Computed values

BiSbO₄ (Cmmm), neutral O monovacancy (V_O) (3-fold site), relative to the pure elements, supercell of 24 atoms; DFT (PBEsol); formation energy 1.90 eV
WMoSeTe3 (P3m1), Sb substituting for Se, 1 in 4; DFT-LDA (remark: doubtful: it includes the strain energy of another functional's geometry); substitution energy E_sub 1.60 eV
zinc-blende InP (F-43m); PBE+D4; Voigt–Reuss–Hill shear modulus 31.27 GPa; Young's modulus (Voigt–Reuss–Hill average) 80.93 GPa; elastic stiffness constant C11 91.88 GPa; elastic stiffness constant C12 52.37 GPa; elastic stiffness constant C44 42.53 GPa; ν_VRH 0.294; vs measured: shear modulus 34 GPa, Young's modulus 92 GPa (zincblende, single crystal, 300 K, any direction within (111) plane, derived from measured elastic constants, ultrasound velocity), C11 102.2 GPa (zinc blende, 300 K), C12 57.6 GPa (cubic ZnS structure), C44 45.6 GPa (zincblende, 300 K), Poisson's ratio 0.36
TiTaNbC₃ (P2/m); DFT (PBE); average DOS within approximately ±0.4 eV of the Fermi level 0.326 states/eV per atom
Co2Ag2Al3 (Cm), (010) surface, 7.1 Å film; SCAN; average DOS within approximately ±0.2 eV of the Fermi level 0.971 states/eV per atom
ordered Ba₀.₅Sr₀.₅ (Cmmm); DFT (PBEsol); average DOS within approximately ±0.2 eV of the Fermi level 1.106 states/eV per atom; average electron speed at the Fermi level 3.284 10⁵ m/s
IrPtGeSi (Pmc2₁), (010) facet, 18.2-Å-thick slab; MACE-MPA-0 (machine-learned potential); γ_surf 1.75 J/m^2
BiSb₃Se₂Te₄ (Cm), two-dimensional structure, number of layers: 2; PBE+D3(BJ); calculated band gap 0.40 eV
PdNiBi2 (P-3m1); DFT (PBEsol); average DOS within approximately ±0.2 eV of the Fermi level 0.577 states/eV per atom; average electron speed at the Fermi level 6.659 10⁵ m/s; Voigt–Reuss–Hill shear modulus 34.50 GPa; Young's modulus (Voigt–Reuss–Hill average) 93.40 GPa; elastic stiffness constant C11 142.3 GPa; elastic stiffness constant C12 83.59 GPa
Sn₃MgO₄, two-dimensional structure; HSE06@PBE (remark: doubtful); conduction band minimum below the vacuum level 1.87 eV
MgAl4 (P-1), (010) surface, 18.8 Å film; DFT (PBEsol); γ_surf 1.01 J/m^2
Sc₂GaAlS₆ (Cm); PET-MAD-S 1.6 (machine-learned potential); mean atomic volume 20.4 Å^3/atom
ordered InAs₀.₂₅Sb₀.₇₅ (Amm2), Cd on the In site (Cd_In) (next to 2 As and 2 Sb), doped with 25% cadmium; r2SCAN meta-GGA; cell length a 4.548 Å; b-axis lattice constant 8.895 Å; c-axis length 13.10 Å; doped-site bond distance d_avg, averaged over the 4 nearest neighbours 2.759 Å; lattice volume change on a per-atom basis -1.226 %
Sc₅Al₂N₇ (C2/m), neutral Al-on-Sc antisite (Al_Sc) (site 3 of 3), relative to the pure elements, supercell of 42 atoms; MACE-MPA-0 (machine-learned potential); formation energy 1.87 eV
NiSn (Pnma), (010) facet, 9.5-Å-thick slab; SevenNet-l3i5 (machine-learned potential); γ_surf 1.09 J/m^2
MoSeS (P-3m1), sheet, 2 layers; HSE06@PBE; VBM depth below vacuum 5.95 eV
Sc₂MnAlC (P4/mmm); r2SCAN meta-GGA; mean atomic volume 15.3 Å^3/atom
SnPtS₂Se₂ (Pm); HSE06@PBE; calculated minimum direct band gap 1.037 eV
ordered Sn₀.₅Ge₀.₂₅Si₀.₂₅ (R3m), (11-20) facet, H-terminated 4.2 Å slab; AM05 (remark: doubtful: it includes the strain energy of another functional's geometry); surface energy referenced to the bulk and molecular H₂ 0.114 J/m^2
β-Sn, (100) facet, 14.8-Å-thick slab; DFT (PBEsol); average DOS within approximately ±0.4 eV of the Fermi level 0.608 states/eV per atom
Mg₅In (P-62m), neutral interstitial In (Inᵢ), supercell of 36 atoms, under magnesium-rich conditions; PET-OMAD-S (machine-learned potential); formation energy 2.07 eV
TiNbB₄ (P6/mmm); DFT (PBE); average DOS within approximately ±0.4 eV of the Fermi level 0.250 states/eV per atom
CoNi₃Pd₄ (R-3m), neutral Pd-on-Co antisite (Pd_Co), 32-atom supercell; DFT (PBEsol); mean outward relaxation of the nearest neighbours around the defect 0.048 Å; maximum host-atom displacement 0.057 Å
GaAlN2 (P3m1), (11-20) surface, 9.4 Å film; HSE06@PBE; calculated minimum direct band gap 3.621 eV
PbBi2TiO6 (R3), neutral Li interstitial, 30-atom cell, from the pure elements; vdW-DF-C09 (remark: doubtful: it includes the strain energy of another functional's geometry); formation energy -0.74 eV
GeCrTe₃, neutral Te monovacancy (V_Te) in a sheet, relative to the pure elements, supercell of 30 atoms; r2SCAN meta-GGA; formation energy 1.70 eV
InGaNAs (R3m), (11-20) surface, 5.6 Å film; DFT (PBE); conduction band minimum below the vacuum level 4.53 eV
BaNCSCl (P21/m), As substituting for C, 25% As; DFT (PBE); net μ_spin per cell 1 μB; largest local magnetic moment (spin contribution) 0.205 μB
NbWS₃Se, neutral Nb monovacancy (V_Nb) in a sheet, relative to the pure elements, supercell of 36 atoms; DFT-LDA (remark: doubtful: it includes the strain energy of another functional's geometry); formation energy 7.11 eV
α-cristobalite-like CO₂; r2SCAN meta-GGA; calculated band gap 7.53 eV
cubic BaCl2 (Fm-3m), (111) surface, 16.7 Å film; DFT-LDA; calculated band gap 5.33 eV
Nb₂CN (Imm2), Cl on the N site (Cl_N), 1 out of 8; DFT (PBE); substitution energy E_sub 2.22 eV